Simulation summary

full-Heusler HfNi2Sn
functional: r²SCAN
electron-phonon coupling constant λ: 0.526
electrons' mean free path at 300 K: 4.090 nm

HfSi2C3 (Pmm2)
functional: PET-MAD-S 1.6 (machine-learned potential)
volume: 12.0 Å³ per atom